First-principles data

compound & space group & method & slope of ln(magnetic moment) vs. ln(volume) & bulk modulus under hydrostatic loading [GPa] \\
\hline
B$_{2}$Fe$_{2}$Y & P-1, triclinic & r2SCAN & 1.46 & 116 \\
Ca$_{2}$Cu$_{5}$Ni$_{5}$ & Pmmm, orthorhombic & r2SCAN & 4.65 & 123 \\
CeCrOSe$_{2}$ & C2/m, monoclinic & r2SCAN & 0.35 & 95.7 \\
F$_{2}$O$_{4}$V$_{3}$ & P-1, triclinic & r2SCAN+U & 0.16 & 180 \\
Al$_{5}$CuTi$_{6}$ & Cmmm, orthorhombic & r2SCAN & 0.98 & 117 \\
Al$_{4}$Fe$_{2}$Ni & I4/mmm, tetragonal & r2SCAN & 1.70 & 124 \\
NiRhY$_{6}$ & Pmc2$_{1}$, orthorhombic & r2SCAN & 0.81 & 54.1 \\
FeN$_{6}$Ti$_{5}$ & C2/m, monoclinic & r2SCAN & 0.19 & 284 \\
HfZr3Co4 & Pmmm & r2SCAN & 1.66 & 137 \\
AlAuTi & P6$_{3}$/mmc, hexagonal & r2SCAN & 2.23 & 134 \\
C$_{2}$V$_{3}$Zn & P6$_{3}$/mmc, hexagonal & r2SCAN & 24.0 & 192 \\
CuS$_{4}$TaV & Imma, orthorhombic & r2SCAN & 0.75 & 97.9 \\
Al$_{2}$Co & I4/mmm, tetragonal & r2SCAN & 1.43 & 143 \\
Mn$_{7}$Pd$_{9}$ & I4/mmm, tetragonal & r2SCAN & 0.38 & 145 \\
Co$_{2}$MnNi$_{8}$ & C2/m, monoclinic & r2SCAN & 0.55 & 205 \\
SbTiV$_{2}$ & P4$_{2}$/mmc, tetragonal & r2SCAN & 4.52 & 112 \\
Ba$_{2}$InSi & Amm2, orthorhombic & r2SCAN & -0.85 & 28.6 \\
Pb2MgReO6 & Fm-3m & r2SCAN & 0.13 & 148 \\
GaMn$_{3}$Se$_{8}$V & R3m, rhombohedral & r2SCAN & 0.54 & 49.4 \\
AsCr$_{2}$ & P-62m, hexagonal & r2SCAN & 1.00 & 87.1 \\
CuNi$_{3}$ & I4/mmm, tetragonal & r2SCAN & 0.99 & 205 \\
LaRh2SbAs & P4/nmm & r2SCAN & 5.71 & 128 \\
AsCa$_{5}$Si$_{2}$ & I4/mcm, tetragonal & r2SCAN & -0.22 & 44.2 \\
CoGaHfIr & F-43m, cubic & r2SCAN & 1.09 & 197 \\
CrRu & Cmmm, orthorhombic & r2SCAN & 3.78 & 198 \\
Fe$_{2}$Pt & I4$_{1}$/amd, tetragonal & r2SCAN & 0.47 & 194 \\
MnRb$_{2}$Te$_{2}$ & Ibam, orthorhombic & r2SCAN+rVV10 & 0.10 & 19.4 \\
CuFeSe$_{4}$ & P2/m, monoclinic & r2SCAN & 0.89 & 66.5 \\
Y2Ti2GeSi & P4mm & r2SCAN & 0.48 & 92.5 \\
Co$_{3}$GaSc$_{4}$ & P4/mmm, tetragonal & r2SCAN & 1.68 & 94.9 \\
CCoGd & P4$_{2}$/mmc, tetragonal & r2SCAN & 0.30 & 128 \\
Ca$_{6}$Ge$_{2}$N & Fm-3m, cubic & r2SCAN & 0.14 & 41.6 \\